Calculated properties

r²SCAN+U shifted to the HSE06 gap gives ULi2Cl5 [Pmmn, orthorhombic] a refractive index for 589 nm light polarised parallel to the a-axis of 1.88, a n (E ∥ b, λ = 589 nm) of 1.81 and a refractive index at 589 nm for light polarized along c of 1.77.